Formula  Space group  Case  Functional  Remark  Result
orthorhombic Lu-Rh-Al compound LuRhAl  No. 62  -  r²SCAN  -  density 9.27 g/cm3; energy relative to competing phases -40 meV per atom; cohesive energy per atom 5.42 eV/atom; density of states at the Fermi level 0.49 per eV per atom
rhombohedral lithium iron niobium oxide Li4FeNb3O12  No. 146  -  r²SCAN  -  density 4.56 g/cm3; energy relative to competing phases 41 meV per atom; cohesive energy per atom 5.67 eV/atom
hexagonal TlAg3MgTiO6  No. 188  -  HSE  -  E_form -1.41 eV/atom
hexagonal hafnium indium nitride Hf2InN (10-11)  No. 194  -  r²SCAN  -  surface energy γ 1.60 J m⁻²
Sr4As2Se  I-42d  -  HSE  -  calculated energy band gap 2.14 eV
TlInTeO6  P321  (11-20) surface  r2SCAN+rVV10  -  surface energy γ 1.30 J m⁻²
tetragonal ordered NaIn0.5Al0.5Se2  No. 121  -  r²SCAN  -  hydrogenic donor ionization energy ED 18.7 meV; effective donor Bohr radius aD 25.8 angstrom; effective static dielectric constant seen by a point charge 14.9
tetragonal Nb-Co-Ga compound Nb4CoGa (101)  No. 124  spin-unpolarized  r²SCAN  -  surface energy γ 2.51 J m⁻²
marcasite cobalt dinitride  -  -  r²SCAN  the magnetic order is undecided  magnetization M 0.20 μ_B/atom
LiMg2Al5Te10  I-4  -  HSE  -  calculated energy band gap 2.81 eV
YFe11Si  Imm2  -  r²SCAN  -  bulk elastic modulus 129 GPa
tetragonal platinum telluride PtTe4 (001)  No. 125  -  r2SCAN+D4  perhaps lowered by a distortion  surface energy γ 0.16 J m⁻²
trigonal ordered MgTe0.25Se0.75  No. 164  -  r2SCAN+rVV10  -  cell volume per atom 21.7 Å³ per atom
monoclinic magnesium cadmium telluride Mg2CdTe3  No. 9  -  r2SCAN+rVV10  -  E_form -0.86 eV/atom
orthorhombic Mg2Zn7InSbTeO16  No. 20  -  HSE  -  magnetization M 0.00 μ_B/atom
Li4ScHf2N5  P21/c  neutral N vacancy  r²SCAN  -  M_tot(with vacancy) − M_tot(pristine) 0.00 Bohr magnetons